polar orthorhombic (Pca21) Hf0.5Zr0.5O2 with La on 12.5% of the cation sites, Si on 6.25% of the cation sites and compensating vacancies on 3.12% of the O sites, stress-free, one quasi-random Hf13Zr13La4Si2O62 cell, single domain, axis 1 the long one and 3 along the polarization as counted from fluorite | HSE06 (remark: not checked against measurements; the polar phase is strongly distorted) | elastic stiffness C11 270 GPa | elastic stiffness C22 300 GPa | elastic stiffness C33 304 GPa | elastic stiffness C23 103 GPa | elastic stiffness C13 95 GPa | elastic stiffness C12 106 GPa
free-standing ZrO2 slab (parent phase: monoclinic P21/c, orientation: (-111), cation layers: 6), bare, doped with 1 Si for Zr per 44 Å² cell, dopants in the second cation layer | r2SCAN on r2SCAN+rVV10 geometries (remark: not checked against measurements) | energy of solution of silicon from α-cristobalite, releasing monoclinic ZrO2 2.080 eV per Si | change in the vacuum level difference across the slab relative to the undoped slab (surface closer to the dopants minus surface farther away) -0.14 eV